Calculated properties

Calculations on a top Al atom (originally bonded to 3 O and 3 F) carrying 1 I (the surface has 1 F fewer) on F-terminated α-Al₂O₃(0001) (15.3 F/nm²) (1.37 nm² supercell) with r2SCAN+rVV10 yield an Al Bader charge of 2.57 e, an outward shift of the Al atom of 0.09 Å, a minimum Al-surface bond length of 1.77 Å and a number of unbroken bonds between the Al atom and the surface of 5.

With DFT-PBEsol, we obtain for Al on N's site in a stack of amorphous HfO2 and amorphous SiO2 between TiN(001) electrodes with 1.7 more O per nm² (2.3 Å from the electrode's outer plane at interface 1 (with the amorphous HfO2), at a site bonded to 5 Ti, 8.6×10¹³ per cm²) (remark: one site in one model; the defect moves or rebonds away from this site; includes another atom's leaving its site) a Bader charge on Al of 2.43 e.

Calculations on interstitial Al in 2H-MoTe2 (P63/mmc) with r2SCAN+rVV10 yield a Q_Bader(Al), q = +2 of 1.67 e and a Q_Bader(Al), q = +1 of 1.45 e.

Calculations on the Al_Si defect in hafnon (HfSiO₄) with DFT (r2SCAN) yield a Q_Bader(Al), q = -1 of 2.57 e.

With r2SCAN+rVV10, we obtain for Al on Ge's site in cristobalite-like GeSe2 (I-42d) a Q_Bader(Al), q = -1 of 2.24 e.

Calculations on Al_N in the TiN(001)/m-HfO₂(010)/TiN(001) stack with 3.7 excess O per nm² (z = 2.4 Å from the electrode's outer plane, interface 1, 5 Ti coordination, 9.4×10¹³ cm⁻²) with LAK (remark: one site in one model; the defect moves or rebonds away from this site) yield a Bader charge on Al of 2.56 e.

Calculations on the Al_Nb defect in B-Nb₂O₅ with DFT (r2SCAN) yield a Q_Bader(Al), q = 0 of 2.61 e, a Q_Bader(Al), q = -1 of 2.61 e and a Q_Bader(Al), q = -2 of 2.61 e.

With r2SCAN+rVV10, we obtain for the Alᵢ defect in rhombohedral Sb₂Te₃ (R-3m) a Q_Bader(Al), q = +3 of 2.02 e and a Q_Bader(Al), q = +1 of 1.90 e.

With r2SCAN+rVV10, we obtain for interstitial Al in 2H-WS2 (P63/mmc) a Q_Bader(Al), q = +3 of 2.36 e, a Q_Bader(Al), q = +2 of 2.19 e and a Q_Bader(Al), q = +1 of 2.00 e.

Calculations on a top Al atom (originally bonded to 5 F) carrying 2 py (py = pyridine) on surface site with coordination number 5 on α-AlF₃(01-12) (1.92 nm² supercell) with r2SCAN+rVV10 (remark: a state may be metastable) yield an Al Bader charge of 2.63 e, a Q_Bader(ligands, total) of 0.12 e, an outward shift of the Al atom of 1.12 Å, a minimum Al-surface bond length of 1.78 Å and a number of unbroken bonds between the Al atom and the surface of 4.

With r2SCAN+rVV10, we obtain for Al on Bi's site in rhombohedral Bi2Te3 (R-3m) a Q_Bader(Al), q = 0 of 1.82 e.

With hybrid DFT (HSE06), we obtain for Al substituting for Ru in an amorphous SiO₂ capacitor with Ru(0001) electrodes and 1.1 additional O atoms per nm² (electrode plane in contact with the oxide, interface 1, first shell of 1 O + 9 Ru, defect coverage 10.5×10¹³ cm⁻²) (remark: one site in one model; run without spin) a Bader charge on Al of 1.87 e.

With DFT (r2SCAN), we obtain for the Alᵢ defect in cubic GaAs a Q_Bader(Al), q = +3 of 2.14 e.

With DFT-PBEsol, we obtain for Al on N's site in a stack of monoclinic ZrO2(010) between TiN(001) electrodes (2.4 Å from the electrode's outer plane at interface 1, at a site bonded to 5 Ti, 9.2×10¹³ per cm²) (remark: one site in one model; the defect moves or rebonds away from this site; includes another atom's leaving its site) a Bader charge on Al of 2.47 e.

Calculations on Al on Ti's site in a stack of amorphous Al2O3 between TiN(001) electrodes with 5.2 more O per nm² (2.0 Å from the electrode's outer plane at interface 1, at a site bonded to 5 N + 1 O, 8.6×10¹³ per cm²) with DFT-PBEsol (remark: one site in one model; the defect moves or rebonds away from this site; includes another atom's leaving its site) yield a Bader charge on Al of 2.54 e.